DFT results

- Al vacancy near the interface of a SiO$_2$ layer on the polar faces of Al$_{0.25}$Ga$_{0.75}$N, 3.1 Å into the Al0.25Ga0.75N from interface 1, the metal face, (0001), of Al0.25Ga0.75N against SiO2, at a site bonded to 4 N: HSE06 hybrid DFT (remark: one site in one model; this method missed its lab check; includes rebonding) position of the vertical 0 → -1 level above the top of the valence band of Al$_{0.25}$Ga$_{0.75}$N 2.16 eV, ionic relaxation energy in charge state -1 after a vertical transition from charge state 0 0.86 eV, position of the vertical -1 → 0 level above the top of the valence band of Al$_{0.25}$Ga$_{0.75}$N 0.58 eV, ionic relaxation energy in charge state 0 after a vertical transition from charge state -1 0.71 eV, total mass-weighted displacement, 0/-1 12.2 amu^½ Å